Calculated properties

Q: What does Boltzmann equation in r2SCAN+rVV10 give for indium tin sulfide (InSnS3) (space group R-3)?
A: The off-diagonal share of the lattice thermal conductivity at 300 K from r2SCAN Boltzmann transport is 4.64 %, the lattice thermal conductivity anisotropy κ_max/κ_min at 300 K (dispersion-corrected r2SCAN) is 6.12, the worst-direction phonon thermal conductivity k_ph at 300 K (Boltzmann transport, r2SCAN) is 0.80 W m⁻¹ K⁻¹, the mean phonon Γ/ω (r2SCAN+vdW, 300 K) is 2.3 % and the orientation-averaged phonon thermal conductivity at 300 K from r²SCAN Boltzmann transport calculations is 3.54 W m⁻¹ K⁻¹.

Task: estimate the Boltzmann equation in r2SCAN+rVV10 result for bismuth sulfide (Bi2S3) (space group Pnma).
Answer: off-diagonal share of the lattice thermal conductivity at 300 K from r2SCAN Boltzmann transport 17.35 %, average relative linewidth ⟨Γ/ω⟩ at 300 K from the r2SCAN phonon Boltzmann equation 4.20 % and orientation-averaged phonon thermal conductivity at 300 K from r²SCAN Boltzmann transport calculations 1.38 W m⁻¹ K⁻¹
Experimentally, Bi2S3 (Pnma) has a thermal conductivity of 0.8 W/(m K) (undoped bulk).

Q: What does Boltzmann equation in r2SCAN give for chalcopyrite CuAlTe2?
A: The off-diagonal share of the lattice thermal conductivity at 300 K from r2SCAN Boltzmann transport is 1.12 %, the anisotropy factor κ_lat(max)/κ_lat(min) at T = 300 K from the BTE with the r2SCAN meta-GGA is 1.01, the worst-direction phonon thermal conductivity k_ph at 300 K (Boltzmann transport, r2SCAN) is 9.79 W m⁻¹ K⁻¹, the average relative linewidth ⟨Γ/ω⟩ at 300 K from the r2SCAN phonon Boltzmann equation is 1.09 %, the orientation-averaged phonon thermal conductivity at 300 K from r²SCAN Boltzmann transport calculations is 9.88 W m⁻¹ K⁻¹ and the direction-averaged κ_L (r2SCAN, 300 K, 20 nm grains) is 2.11 W m⁻¹ K⁻¹.
Measurements on CuAlTe2 (I-42d) find a thermal conductivity of 0.032 W/(cm K) (chalcopyrite).

Task: estimate the Boltzmann equation in r2SCAN result for strontium erbium bismuth oxide (Sr2ErBiO6) (space group P21/c).
Answer: off-diagonal share of the lattice thermal conductivity at 300 K from r2SCAN Boltzmann transport 11.00 %, anisotropy factor κ_lat(max)/κ_lat(min) at T = 300 K from the BTE with the r2SCAN meta-GGA 1.13, worst-direction phonon thermal conductivity k_ph at 300 K (Boltzmann transport, r2SCAN) 3.64 W m⁻¹ K⁻¹, average relative linewidth ⟨Γ/ω⟩ at 300 K from the r2SCAN phonon Boltzmann equation 2.80 % and average κ_L (r2SCAN, 300 K) 3.88 W m⁻¹ K⁻¹

Q: What does Boltzmann equation in r2SCAN+rVV10 give for CaCu2O4 (space group I41/a)?
A: The off-diagonal share of the lattice thermal conductivity at 300 K from r2SCAN Boltzmann transport is 1.69 %, the anisotropy factor κ_lat(max)/κ_lat(min) at T = 300 K from the BTE with the r2SCAN meta-GGA is 1.30, the worst-direction phonon thermal conductivity k_ph at 300 K (Boltzmann transport, r2SCAN) is 17.04 W m⁻¹ K⁻¹, the average relative linewidth ⟨Γ/ω⟩ at 300 K from the r2SCAN phonon Boltzmann equation is 0.89 % and the orientation-averaged phonon thermal conductivity at 300 K from r²SCAN Boltzmann transport calculations is 18.72 W m⁻¹ K⁻¹.

Q: What does Boltzmann equation in r2SCAN give for ordered Mg0.25Zn0.75O (space group Cm)?
A: The off-diagonal share of the lattice thermal conductivity at 300 K from r2SCAN Boltzmann transport is 0.63 %, the anisotropy factor κ_lat(max)/κ_lat(min) at T = 300 K from the BTE with the r2SCAN meta-GGA is 1.22, the κ_lat along the lowest-conductivity axis (T = 300 K, r²SCAN) is 26.3 W m⁻¹ K⁻¹, the average relative linewidth ⟨Γ/ω⟩ at 300 K from the r2SCAN phonon Boltzmann equation is 0.93 % and the orientation-averaged phonon thermal conductivity at 300 K from r²SCAN Boltzmann transport calculations is 28.29 W m⁻¹ K⁻¹.

Task: estimate the Boltzmann equation in r2SCAN+rVV10 result for magnesium mercury zinc sulfide (Mg2HgZnS4) (space group I-42m).
Answer: off-diagonal share of the lattice thermal conductivity at 300 K from r2SCAN Boltzmann transport 4.00 %, anisotropy factor κ_lat(max)/κ_lat(min) at T = 300 K from the BTE with the r2SCAN meta-GGA 1.49, worst-direction phonon thermal conductivity k_ph at 300 K (Boltzmann transport, r2SCAN) 2.81 W m⁻¹ K⁻¹, average relative linewidth ⟨Γ/ω⟩ at 300 K from the r2SCAN phonon Boltzmann equation 2.00 % and mean phonon thermal conductivity κ_ph at 300 K calculated using r2SCAN with van der Waals corrections 3.74 W m⁻¹ K⁻¹

Task: estimate the Boltzmann equation in r2SCAN result for SrTi(BO3)2 (space group R-3).
Answer: off-diagonal share of the lattice thermal conductivity at 300 K from r2SCAN Boltzmann transport 6.73 %, anisotropy factor κ_lat(max)/κ_lat(min) at T = 300 K from the BTE with the r2SCAN meta-GGA 1.93, worst-direction phonon thermal conductivity k_ph at 300 K (Boltzmann transport, r2SCAN) 3.41 W m⁻¹ K⁻¹, average relative linewidth ⟨Γ/ω⟩ at 300 K from the r2SCAN phonon Boltzmann equation 2.26 %, orientation-averaged phonon thermal conductivity at 300 K from r²SCAN Boltzmann transport calculations 5.52 W m⁻¹ K⁻¹ and direction-averaged κ_L (r2SCAN, 300 K, 20 nm grains) 2.89 W m⁻¹ K⁻¹

Q: What does Boltzmann equation in r2SCAN give for chalcopyrite MgSiAs2?
A: The off-diagonal share of the lattice thermal conductivity at 300 K from r2SCAN Boltzmann transport is 0.60 %, the anisotropy factor κ_lat(max)/κ_lat(min) at T = 300 K from the BTE with the r2SCAN meta-GGA is 1.02, the worst-direction phonon thermal conductivity k_ph at 300 K (Boltzmann transport, r2SCAN) is 20.94 W m⁻¹ K⁻¹, the average relative linewidth ⟨Γ/ω⟩ at 300 K from the r2SCAN phonon Boltzmann equation is 0.53 % and the orientation-averaged phonon thermal conductivity at 300 K from r²SCAN Boltzmann transport calculations is 21.08 W m⁻¹ K⁻¹.

Task: estimate the Boltzmann equation in r2SCAN+rVV10 result for Ag2HgGeTe4 (space group I-4).
Answer: off-diagonal share of the lattice thermal conductivity at 300 K from r2SCAN Boltzmann transport 24.00 %, anisotropy factor κ_lat(max)/κ_lat(min) at T = 300 K from the BTE with the r2SCAN meta-GGA 1.43, worst-direction phonon thermal conductivity k_ph at 300 K (Boltzmann transport, r2SCAN) 0.32 W m⁻¹ K⁻¹, average relative linewidth ⟨Γ/ω⟩ at 300 K from the r2SCAN phonon Boltzmann equation 7.30 % and orientation-averaged phonon thermal conductivity at 300 K from r²SCAN Boltzmann transport calculations 0.41 W m⁻¹ K⁻¹

Q: What does Boltzmann equation in r2SCAN give for stannite-type CuZn2InS4?
A: The off-diagonal share of the lattice thermal conductivity at 300 K from r2SCAN Boltzmann transport is 1.30 %, the anisotropy factor κ_lat(max)/κ_lat(min) at T = 300 K from the BTE with the r2SCAN meta-GGA is 1.01, the worst-direction phonon thermal conductivity k_ph at 300 K (Boltzmann transport, r2SCAN) is 13.44 W m⁻¹ K⁻¹, the average relative linewidth ⟨Γ/ω⟩ at 300 K from the r2SCAN phonon Boltzmann equation is 1.55 % and the average κ_L (r2SCAN, 300 K) is 13.6 W m⁻¹ K⁻¹.

Q: What does Boltzmann equation in r2SCAN give for half-Heusler ErNiBi?
A: The off-diagonal share of the lattice thermal conductivity at 300 K from r2SCAN Boltzmann transport is 0.55 %, the anisotropy factor κ_lat(max)/κ_lat(min) at T = 300 K from the BTE with the r2SCAN meta-GGA is 1.00, the worst-direction phonon thermal conductivity k_ph at 300 K (Boltzmann transport, r2SCAN) is 11.90 W m⁻¹ K⁻¹, the average relative linewidth ⟨Γ/ω⟩ at 300 K from the r2SCAN phonon Boltzmann equation is 0.74 % and the average κ_L (r2SCAN, 300 K) is 11.9 W m⁻¹ K⁻¹.